Calculated properties

Q: What does a hydrogen-like model (on r2SCAN+rVV10's band mass) give for hafnium incorporated on the gallium sublattice in rhombohedral InGaAsP (space group R3m, rhombohedral) (remark: a hydrogen-like estimate)?
A: The min(ET − EV, EC − ET) for the deepest defect level in HSE06 is 0.01 eV and the ionisation energy of the Hf donor (E_CBM − ED) from HSE06 is 0.01 eV.

Q: What does r2SCAN+rVV10 give for triclinic FeIrSb₄C₆O₆F₂₆ (space group P1, triclinic)?
A: The modulus of rigidity is 6 GPa and the E-modulus is 15 GPa.